## monoclinic Sr₈Mn₃N₉ (P2₁/c)
DFT-r2SCAN results
average partial charge on strontium by Bader partitioning: 1.45 e
average partial charge on manganese by Bader partitioning: 0.89 e
average partial charge on nitrogen by Bader partitioning: -1.59 e

## orthorhombic Rh₂AgZn₃ (Cmmm)
DFT-r2SCAN results
stiffness matrix element C11: 273 GPa
stiffness matrix element C12: 91.2 GPa
stiffness matrix element C13: 134 GPa
stiffness matrix element C22: 258 GPa
stiffness matrix element C23: 134 GPa
stiffness matrix element C33: 221 GPa

## trigonal MgPd₃In₂ (P-3m1)
DFT-r2SCAN results
interband part of Im ε(ω) at a photon energy of 3 eV: 8.7
interband part of Im ε(ω) at a photon energy of 5 eV: 6.0

## cubic Sr₂Ir₂O₇ (Fd-3m)
DFT-r2SCAN results
mean Ir spin moment together with the spin it induces in its surroundings: 0.40 μ_B

## tetragonal Au₆InSb (P4/mmm)
DFT-r2SCAN results
bare conduction-electron plasma energy E_p: 5.98 eV
lowest bare plasma energy over all polarisations: 5.34 eV
−Re(ε)/Im(ε) at a wavelength of 633 nm: 0.94
opaque-surface solar absorptance α_sol: 26 %
visible light transmittance of a 10 nm film: 24 %
bandwidth of hyperbolic dispersion: 0.00 eV

## SiSe2 (P-4m2)
r2SCAN+rVV10 results
electron effective mass: 0.81 m0

## Ti2Co2Pd (P4/mbm)
DFT-r2SCAN results
calculated E_gap: 0.00 eV

## MgNbRu2 (P4/mmm)
DFT-r2SCAN results
450 nm reflectance: 62 %
550 nm reflectance: 59 %
633 nm reflectance: 54 %
650 nm reflectance: 53 %

## orthorhombic BaCu₂ZrS₄ (I222)
r2SCAN shifted to the HSE06 gap results
RI (long-wavelength limit): 2.47
ε_inf: 6.09
index of refraction at 589 nm: 2.71
Δn (long-wavelength limit): 0.084
Δn at 589 nm: 0.125
absorption threshold for vertical transitions at α = 1 μm⁻¹: 2.35 eV

## trigonal Pu₂H₃Cl (P-3m1)
DFT-r2SCAN results
volume-normalized absorption cross section of a small nanosphere in water (400–700 nm): 19 μm²/μm³
volume-normalized absorption cross section of a small nanosphere in water (700–1350 nm): 6.1 μm²/μm³

## Sc2Mg3Ag3 (R3m)
DFT-r2SCAN results
interband part of Im ε(ω) at a photon energy of 0.5 eV: 83
interband part of Im ε(ω) at a photon energy of 0.75 eV: 47
interband part of Im ε(ω) at a photon energy of 1 eV: 30
interband part of Im ε(ω) at a photon energy of 1.25 eV: 18
interband part of Im ε(ω) at a photon energy of 1.5 eV: 11
interband part of Im ε(ω) at a photon energy of 2 eV: 11

## rhombohedral LiFe₆Ge₄ (R-3m)
DFT-r2SCAN results
real permittivity ε′ at 633 nm: 3.1
absorptive part ε_2 of the complex permittivity for 633 nm light: 23